crystal	space group	case	theory	remark	result
Ga3NPSb	P3m1	+2.25% shear strain between [0001] and [11-20]	MGGAC	-	theoretical energy gap 0.00 eV
Ag3LiBa4P4	Imm2	-	MACE-MPA-0 (machine-learned potential)	-	K0 50 GPa
HgBeGeTe4	I-4	-	mBJ	-	theoretical energy gap 0.73 eV
PdLa2Si3	Pmm2	(001) biaxial strain, ε = +3%	r2SCAN	-	first-shell Pd bond distance (max.) 2.439 angstrom; strain perpendicular to the (001) plane -1.740 %
hexagonal diamond Si	P6_3/mmc	(11-20) biaxial strain, ε = +1%	LDA	-	E_strain 2.591 meV per atom; mean biaxial stress (tension positive) 2.140 GPa
B4P2NSb	P-4m2	-	TPSS	-	electronic DOS in a window of about ±0.2 eV centered on the Fermi energy 0.079 states/eV per atom
NiCaN	P4_2/mmc	-	WC	-	electronic DOS in a window of about ±0.2 eV centered on the Fermi energy 0.446 states/eV per atom
Ir2PdGe3	P4/mmm	-	PET-OMat-S (machine-learned potential)	without LO-TO splitting	highest optical phonon frequency at Γ 211 1/cm
D022 Pt3V	-	uniaxially strained by +1.5% along [110], zero transverse strain	MEAM (force field)	without LO-TO splitting	highest optical phonon frequency at Γ 339 1/cm
AlCoTi	I4mm	[001] axis strained uniaxially by -1%	LDA	-	electronic DOS in a window of about ±0.2 eV centered on the Fermi energy 0.898 states/eV per atom; Fermi velocity averaged over the Fermi surface 2.357 10⁵ m/s; E_strain 0.558 meV per atom; tension-positive uniaxial stress -1.089 GPa
Al8PtNi3	Pm-3m	-	HISS	-	average volume per atom 15.4 Å3/atom
AlNb	Cm	-	MACE-MPA-0 (machine-learned potential)	-	average volume per atom 16.9 Å3/atom
Mg6SrBa2N6	P-31m	-	PBEsol	-	harmonic mean of the directional hole effective masses 0.442 m0; VRH shear modulus G 65.13 GPa; E_Hill 158.8 GPa; largest normal-mode wavenumber at the simulation cell's Brillouin-zone center 487.9 1/cm; SrMg2N2–BaMg2N2 mixing energy (P-3m1 endmembers as reference) 9.029 meV per atom; VRH Poisson's ratio 0.219
Ta2HfC2Si	I4mm	-	HISS	-	theoretical energy gap 0.00 eV
ZnMg3Se4	Amm2	(010) biaxial strain, ε = +2%	optPBE-vdW	-	average volume per atom 27.9 Å3/atom
GaAlIn2Te4	I-42m	-	HISS	-	electronic DOS in a window of about ±0.2 eV centered on the Fermi energy 0.101 states/eV per atom